Task: estimate the BEEF-vdW result for a (110) film of TiV5 (about 14 Å thick ({211} on the underlying cubic axes)).
Answer: workfunction 4.0 eV

Task: estimate the r²SCAN+SOC result for the neutral Pt vacancy (Vac_Pt) (site 2 of 5) in Au₃Pt₁₂V in P4/mmm, #123 (32-site supercell).
Answer: N(E) within ~0.4 eV of EF 1.008 states/eV per atom

Q: What does vdW-DF3-opt2 give for the (100) face of wurtzite-derived Mg₂N₃Sb (5.1-Å-thick slab) (remark: doubtful: it includes the strain energy of another functional's geometry)?
A: The surface energy σ is 1.5 J m-2.

Task: estimate the vdW-DF2 result for Ge₆Ta₃V₇ in P6̄2m, #189.
Answer: N(E) within ~0.4 eV of EF 0.722 states/eV per atom